With HISS, we obtain for interstitial C in alpha-Al2O3 (R-3c) (net spin 0 μB at charge +4 and 1 μB at charge +3, in a metastable form at charge +4) (remark: the same atoms are lower as another defect; an unsure charge correction) a mass-weighted displacement ΔQ between the charge states (+4/+3) of 1.77 amu^½ Å and a largest displacement of an atom between the charge states (+4/+3) of 0.27 Å.